DFT results

* C4H20N4O6P2Zn (space group P21/c, no. 14): r2SCAN+rVV10 ΔE(VB1–VB2) 0.00 eV
* K2Sc2TeS6 (space group C2/m): r2SCAN+rVV10 ΔE(VB1–VB2) 0.59 eV
* CsSiHTeSe (space group Cm, no. 8): r2SCAN+rVV10 ΔE(VB1–VB2) 0.77 eV
* HgCd3Br8 (space group R-3m, no. 166): r2SCAN+rVV10 ΔE(VB1–VB2) 0.00 eV
* AgScS2 (space group R-3m, no. 166): r2SCAN ΔE(VB1–VB2) 0.00 eV
* Cs2Li2SiS4 (space group P-1, no. 2): r2SCAN+rVV10 ΔE(VB1–VB2) 0.04 eV
* C7H5MgNO5 (space group P21/c): r2SCAN+rVV10 ΔE(VB1–VB2) 0.00 eV
* TlYBi2O6 (space group R3, no. 146): r2SCAN ΔE(VB1–VB2) 0.03 eV
* C20H18I2N2O6Pd (space group P-1, no. 2): r2SCAN+rVV10 ΔE(VB1–VB2) 0.20 eV
* Ba2Al2S5 (space group C2/c): r2SCAN+rVV10 ΔE(VB1–VB2) 0.00 eV
* CsSrScBr6 (space group P-31c, no. 163): r2SCAN+rVV10 ΔE(VB1–VB2) 0.00 eV
* wurtz-stannite Li2CdGeO4: r2SCAN ΔE(VB1–VB2) 0.00 eV
* In2S5 (space group Cc, no. 9): r2SCAN+rVV10 ΔE(VB1–VB2) 0.00 eV
* Na2CdSnCl6 (space group R3): r2SCAN+rVV10 ΔE(VB1–VB2) 1.50 eV
* C7H5ClN2O2 (space group P-1, no. 2): r2SCAN+rVV10 ΔE(VB1–VB2) 0.43 eV
* SrAu2F8 (space group I-4, no. 82): r2SCAN ΔE(VB1–VB2) 0.00 eV